Calculated properties

O-deficient orthorhombic Pca2_1 ZrO2 with uncompensated vacancies on 3.12% of the O sites, Zr32O62 supercell of a (111) film at 0% biaxial strain, uniform switching path through the tetragonal structure | r2SCAN+rVV10 (remark: this method missed its lab check; real films switch at far lower fields) | theoretical intrinsic coercivity from the steepest slope of the polarization-reversal path, forward 11.4 MV/cm | backward intrinsic coercive field (maximum-slope estimate from the switching path) 11.4 MV/cm
polar orthorhombic (Pca2_1) HfO2, Al on 3.12% of cation sites, Y on 3.12% of cation sites, compensating O vacancies on 1.56% of O sites, stress-free cell, one SQS of composition Hf30AlYO63, uniform +P to -P reversal, polar ↔ spacer layers | PBEsol (remark: the same calculation in r2SCAN+rVV10 missed its lab check; another path to the same state is lower; real films switch at far lower fields) | theoretical intrinsic coercivity from the steepest slope of the polarization-reversal path, forward 15.2 MV/cm | backward intrinsic coercive field (maximum-slope estimate from the switching path) 11.6 MV/cm
zinc- and hafnium-codoped wurtzite AlN, with 8.33% and 8.33% of cation sites occupied, respectively, (0001) film, 0% biaxial strain, Al40Zn4Hf4N48 SQS cell, homogeneous polarization switching via the h-BN-like structure | LDA (remark: the same calculation in r2SCAN+rVV10 missed its lab check; real films switch at far lower fields) | theoretical intrinsic coercivity from the steepest slope of the polarization-reversal path, forward 29.4 MV/cm | backward intrinsic coercive field (maximum-slope estimate from the switching path) 29.5 MV/cm
o-ZrO2 (Pca2_1) anion-doped with Se on 3.12% of the anion sublattice, polarization flipped uniformly in a stress-free Zr32O62Se2 cell, Pbcm route with oxygen moving to the other side of the cation planes | LDA (remark: the same calculation in r2SCAN+rVV10 missed its lab check; real films switch at far lower fields) | theoretical intrinsic coercivity from the steepest slope of the polarization-reversal path, forward 10.7 MV/cm | backward intrinsic coercive field (maximum-slope estimate from the switching path) 10.7 MV/cm
o-ZrO2 (Pca2₁, polar), (101)-oriented layer strained biaxially by -2%, whole-crystal polarization flip where former spacer layers turn polar and former polar layers turn into spacers | r2SCAN (remark: the same calculation in r2SCAN+rVV10 missed its lab check; real films switch at far lower fields) | theoretical intrinsic coercivity from the steepest slope of the polarization-reversal path, forward 7.2 MV/cm | backward intrinsic coercive field (maximum-slope estimate from the switching path) 7.2 MV/cm
Eu-doped polar orthorhombic Hf0.5Zr0.5O2 (Pca2₁) with Eu on 12.5% of cation sites and charge-compensating vacancies on 3.12% of O sites, zero stress, single Hf14Zr14Eu4O62 SQS, homogeneous polarization switching via Pbcm, O ions crossing the cation planes | PBEsol (remark: the same calculation in r2SCAN+rVV10 missed its lab check; real films switch at far lower fields) | theoretical intrinsic coercivity from the steepest slope of the polarization-reversal path, forward 21.1 MV/cm | backward intrinsic coercive field (maximum-slope estimate from the switching path) 28.0 MV/cm
wurtzite AlN with 33.3% Y on the cation sublattice, (0001) film, +2% biaxial strain, Al32Y16N48 SQS cell, homogeneous polarization switching via the h-BN-like structure | r2SCAN+rVV10 (remark: this method missed its lab check; real films switch at far lower fields) | theoretical intrinsic coercivity from the steepest slope of the polarization-reversal path, forward 23.1 MV/cm | backward intrinsic coercive field (maximum-slope estimate from the switching path) 23.5 MV/cm
Sr-doped polar orthorhombic Hf0.5Zr0.5O2 (Pca2₁) with Sr on 3.12% of cation sites and charge-compensating vacancies on 1.56% of O sites, Zr16Hf15SrO63 SQS (one configuration), (001) film strained biaxially by -3%, collective polarization reversal, anions crossing the cation planes, Pbcm-mediated | LDA (remark: the same calculation in r2SCAN+rVV10 missed its lab check; real films switch at far lower fields) | theoretical intrinsic coercivity from the steepest slope of the polarization-reversal path, forward 18.2 MV/cm | backward intrinsic coercive field (maximum-slope estimate from the switching path) 21.2 MV/cm
calcium- and tin-codoped wurtzite AlN, with 16.7% and 16.7% of cation sites occupied, respectively, cell relaxed to zero stress, single Al32Ca8Sn8N48 SQS, all units switched together via the layered hexagonal phase | r2SCAN+rVV10 (remark: this method missed its lab check; real films switch at far lower fields) | theoretical intrinsic coercivity from the steepest slope of the polarization-reversal path, forward 29.7 MV/cm | backward intrinsic coercive field (maximum-slope estimate from the switching path) 27.5 MV/cm
wurtzite AlN with Mg on 16.7% of the cation sites and Ti on 16.7% of the cation sites, (0001) film at -2% biaxial strain, one quasi-random Al32Mg8Ti8N48 cell, uniform polarization reversal through the layered hexagonal structure | PBEsol (remark: the same calculation in r2SCAN+rVV10 missed its lab check; real films switch at far lower fields) | theoretical intrinsic coercivity from the steepest slope of the polarization-reversal path, forward 32.4 MV/cm | backward intrinsic coercive field (maximum-slope estimate from the switching path) 31.8 MV/cm
Sc-doped polar orthorhombic HfO2 (Pca2₁) with Sc on 6.25% of cation sites and charge-compensating vacancies on 1.56% of O sites, Hf30Sc2O63 SQS (one configuration), (111) film strained biaxially by -2%, collective polarization reversal, o-t-o path | r2SCAN+rVV10 (remark: this method missed its lab check; the tetragonal structure is no minimum here, so the path may pass by others; real films switch at far lower fields) | theoretical intrinsic coercivity from the steepest slope of the polarization-reversal path, forward 14.3 MV/cm | backward intrinsic coercive field (maximum-slope estimate from the switching path) 12.4 MV/cm
magnesium- and hafnium-codoped wurtzite Al0.75Sc0.25N, with 8.33% and 8.33% of cation sites occupied, respectively, cell relaxed to zero stress, single Al28Sc12Hf4Mg4N48 SQS, all units switched together via the layered hexagonal phase | LDA (remark: the same calculation in r2SCAN+rVV10 missed its lab check; real films switch at far lower fields) | theoretical intrinsic coercivity from the steepest slope of the polarization-reversal path, forward 5.0 MV/cm | backward intrinsic coercive field (maximum-slope estimate from the switching path) 3.8 MV/cm
Pca2₁ Hf0.5Zr0.5O2 with Ge on 3.12% and Ce on 3.12% of the cation sites, zero stress, single Hf15Zr15GeCeO64 SQS, homogeneous polarization switching via Pbcm, O ions crossing the cation planes | r2SCAN (remark: the same calculation in r2SCAN+rVV10 missed its lab check; real films switch at far lower fields) | theoretical intrinsic coercivity from the steepest slope of the polarization-reversal path, forward 15.9 MV/cm | backward intrinsic coercive field (maximum-slope estimate from the switching path) 16.8 MV/cm
polar orthorhombic (Pca21) Hf0.75Zr0.25O2 with Sr on 6.25% of the cation sites and compensating vacancies on 3.12% of the O sites, stress-free, one quasi-random Hf23Zr7Sr2O62 cell, uniform polarization reversal with oxygen crossing the cation planes, through Pbcm | r2SCAN+rVV10 (remark: this method missed its lab check; real films switch at far lower fields) | theoretical intrinsic coercivity from the steepest slope of the polarization-reversal path, forward 17.8 MV/cm | backward intrinsic coercive field (maximum-slope estimate from the switching path) 17.7 MV/cm
Pca2₁ HfO2 with Sr on 3.12% and Ta on 6.25% of the cation sites, σ = 0, Hf29Ta2SrO64 SQS (one configuration), homogeneous P reversal through P4_2/nmc | PBEsol (remark: the same calculation in r2SCAN+rVV10 missed its lab check; real films switch at far lower fields) | theoretical intrinsic coercivity from the steepest slope of the polarization-reversal path, forward 16.3 MV/cm | backward intrinsic coercive field (maximum-slope estimate from the switching path) 16.2 MV/cm
Pca2₁ HfO2 with Mg on 6.25% and Mo on 6.25% of the cation sites, zero stress, single Hf28Mg2Mo2O64 SQS, homogeneous polarization switching via Pbcm, O ions crossing the cation planes | LDA (remark: the same calculation in r2SCAN+rVV10 missed its lab check; real films switch at far lower fields) | theoretical intrinsic coercivity from the steepest slope of the polarization-reversal path, forward 17.4 MV/cm | backward intrinsic coercive field (maximum-slope estimate from the switching path) 16.4 MV/cm
In-doped polar orthorhombic HfO2 (Pca2₁) with In on 6.25% of cation sites and charge-compensating vacancies on 1.56% of O sites, Hf30In2O63 SQS (one configuration), (111) film strained biaxially by -2%, collective polarization reversal, o-t-o path | PBEsol (remark: the same calculation in r2SCAN+rVV10 missed its lab check; the tetragonal structure is distorted; real films switch at far lower fields) | theoretical intrinsic coercivity from the steepest slope of the polarization-reversal path, forward 13.0 MV/cm | backward intrinsic coercive field (maximum-slope estimate from the switching path) 10.1 MV/cm
calcium- and silicon-codoped wurtzite GaN, with 8.33% and 8.33% of cation sites occupied, respectively, (0001) film, 0% biaxial strain, Ga40Ca4Si4N48 SQS cell, homogeneous polarization switching via the h-BN-like structure | r2SCAN (remark: the same calculation in r2SCAN+rVV10 missed its lab check; real films switch at far lower fields) | theoretical intrinsic coercivity from the steepest slope of the polarization-reversal path, forward 42.6 MV/cm | backward intrinsic coercive field (maximum-slope estimate from the switching path) 42.0 MV/cm
polar orthorhombic (Pca21) HfO2 with Cr on 12.5% of the cation sites and compensating vacancies on 3.12% of the O sites, stress-free, one quasi-random Hf28Cr4O62 cell, uniform polarization reversal with oxygen crossing the cation planes, through Pbcm | PBEsol (remark: the same calculation in r2SCAN+rVV10 missed its lab check; includes an atom's hop to another site; real films switch at far lower fields) | theoretical intrinsic coercivity from the steepest slope of the polarization-reversal path, forward 22.7 MV/cm | backward intrinsic coercive field (maximum-slope estimate from the switching path) 23.7 MV/cm
Pca2₁ HfO2 with Mg on 6.25% and W on 6.25% of the cation sites, σ = 0, Hf28Mg2W2O64 SQS (one configuration), homogeneous P reversal through P4_2/nmc | r2SCAN+rVV10 (remark: this method missed its lab check; the tetragonal structure is distorted; real films switch at far lower fields) | theoretical intrinsic coercivity from the steepest slope of the polarization-reversal path, forward 16.5 MV/cm | backward intrinsic coercive field (maximum-slope estimate from the switching path) 17.2 MV/cm
polar o-Hf0.5Zr0.5O2 with 12.5% of the cations replaced by Ti, (111) thin film, in-plane biaxial strain 0%, one Hf14Zr14Ti4O64 quasirandom supercell, homogeneous ferroelectric switching along the polar/spacer layer-exchange path | LDA (remark: the same calculation in r2SCAN+rVV10 missed its lab check; another path to the same state is lower; real films switch at far lower fields) | theoretical intrinsic coercivity from the steepest slope of the polarization-reversal path, forward 13.4 MV/cm | backward intrinsic coercive field (maximum-slope estimate from the switching path) 12.9 MV/cm
Pca2₁ HfO2 with Al on 6.25% and Ta on 6.25% of the cation sites, Hf28Al2Ta2O64 SQS (one configuration), (001) film strained biaxially by 0%, collective polarization reversal, anions crossing the cation planes, Pbcm-mediated | PBEsol (remark: the same calculation in r2SCAN+rVV10 missed its lab check; real films switch at far lower fields) | theoretical intrinsic coercivity from the steepest slope of the polarization-reversal path, forward 16.7 MV/cm | backward intrinsic coercive field (maximum-slope estimate from the switching path) 16.0 MV/cm
Y-doped polar orthorhombic HfO2 (Pca2₁) with Y on 6.25% of cation sites and charge-compensating vacancies on 1.56% of O sites, Hf30Y2O63 SQS (one configuration), (001) film strained biaxially by -3%, collective polarization reversal, o-t-o path | PBEsol (remark: the same calculation in r2SCAN+rVV10 missed its lab check; real films switch at far lower fields) | theoretical intrinsic coercivity from the steepest slope of the polarization-reversal path, forward 14.3 MV/cm | backward intrinsic coercive field (maximum-slope estimate from the switching path) 12.1 MV/cm
wurtzite AlN with Zn on 16.7% of the cation sites and Hf on 16.7% of the cation sites, (0001) film at +3% biaxial strain, one quasi-random Al32Zn8Hf8N48 cell, uniform polarization reversal through the layered hexagonal structure | PBEsol (remark: the same calculation in r2SCAN+rVV10 missed its lab check; real films switch at far lower fields) | theoretical intrinsic coercivity from the steepest slope of the polarization-reversal path, forward 13.7 MV/cm | backward intrinsic coercive field (maximum-slope estimate from the switching path) 13.3 MV/cm